Formula  Case  Functional  Remark  Result
hydroxylated monoclinic ZrO2 (-111) facet with 4.5 μ-OH groups per nm²  Zn atom (bonded to 2 C, and to 2 O of the surface) of intact adsorbed ZnEt2, θ = 0.75 nm⁻²  HSE06 ΔSCF on r2SCAN+rVV10 geometries  not checked against measurements; a bond of the surface opens  Zn 2p3/2 core-level binding-energy shift relative to Zn with 2 C neighbours in gaseous DEZ -2.78 eV
pristine (10-10)-oriented slab of wurtzite-phase ZnO  surface Zn atom (bonded to 3 O, and to Cl of the adsorbate; 0.1 Å above the adsorbate-free surface's top heavy atom; one of 3 alike) beside the adsorbed product of the step TiCl3* → TiCl2* + Cl* (earlier: TiCl4 dissociates at its bond to Cl), θ = 0.75 nm⁻²  r2SCAN ΔSCF on r2SCAN+rVV10 geometries  its lab check passed, but had no case like this; the product may have lower forms  Zn 2p3/2 core-level shift with respect to the substrate line 0.61 eV; initial-state contribution to the Zn 2p3/2 core-level shift relative to the substrate peak 0.53 eV; core-hole screening contribution to the Zn 2p3/2 BE shift relative to the substrate signal 0.08 eV